Simulation summary

Si on Ga's site near the interface of amorphous SiO2 on amorphous InGaZnO4 (model 2), 4.2 Å into the amorphous InGaZnO4 from interface 1 by TASK (remark: one site in one model; shallow levels aren't counted) -> stable charge state q for any EF in the a-InGaZnO4 gap 1 e